First-principles data

Calculations on a neutral Pt vacancy defect in tetragonal Rh₃PtAl₄ (space group No. 123) (32-atom supercell, referenced to the pure elements) with optB88-vdW (remark: doubtful: it includes the strain energy of another functional's geometry) yield a formation energy E_f of 1.21 eV.

Calculations on a neutral Ba vacancy defect in cubic Ba₂TiTaO₆ (space group No. 225) (40-atom supercell, referenced to the pure elements) with DFT (r2SCAN) yield a formation energy E_f of 3.48 eV.

Calculations on neutral antisite Co on the Nb sublattice in cubic NbCo₂Cu (space group No. 225) (32-atom supercell, referenced to the pure elements) with OFR2 (remark: doubtful: it includes the strain energy of another functional's geometry) yield a formation energy E_f of 1.60 eV.

Calculations on a neutral Ca vacancy (next to 4 Ba, 6 Ca and 2 Sr) in Ba3Sr3Ca8 (space group P-1) (28-atom cell, from the pure elements) with DFT-PBEsol yield a formation energy E_f of 1.04 eV.

Calculations on a neutral Sr vacancy defect in cubic Sr₂AuSb (space group No. 225) (32-atom supercell, referenced to the pure elements) with SevenNet-l3i5 (machine-learned potential) yield a formation energy E_f of 2.27 eV.

Calculations on a neutral Mg vacancy defect in rhombohedral MgMoF₆ (space group No. 148) (32-atom supercell, referenced to the pure elements) with DFT (r2SCAN) (remark: doubtful: it relaxed to a cell whose proportions differ from the given one's by over 8%) yield a formation energy E_f of 6.23 eV.

With BEEF-vdW, we obtain for a neutral La vacancy (next to 6 B, 2 La and 12 Ni) in LaNi3GaB (space group P-31m) (36-atom cell, from the pure elements) (remark: doubtful: it includes the strain energy of another functional's geometry) a formation energy E_f of 1.32 eV.

Calculations on a neutral Mg vacancy defect (8-fold site) in tetragonal Sr₄Mg₃Al (space group No. 123) (32-atom supercell, referenced to the pure elements) with DFT-PBEsol (remark: doubtful) yield a formation energy E_f of 0.60 eV.

With SOGGA, we obtain for a neutral interstitial O atom in monoclinic In₃Ga₂Sb₅ (space group No. 8) (30-atom supercell, referenced to the pure elements) (remark: doubtful: it includes the strain energy of another functional's geometry) a formation energy E_f of -1.59 eV.

Calculations on neutral antisite Zr on the Ga sublattice in orthorhombic ZrGaAl (space group No. 62) (24-atom supercell, referenced to the pure elements) with DFT-PBEsol yield a formation energy E_f of 3.08 eV.

With hybrid DFT (HSE06), we obtain for a neutral Cd vacancy defect (site 1 of 2) in orthorhombic Cd₃S₂Se (space group No. 71) (30-atom supercell, referenced to the pure elements) (remark: doubtful: it includes the strain energy of another functional's geometry) a formation energy E_f of 3.34 eV.

Calculations on a neutral Ga vacancy (site 3 of 3) in Ga5N2As3 (space group C2) (30-atom cell, from the pure elements) with DFT (r2SCAN) yield a formation energy E_f of 3.61 eV.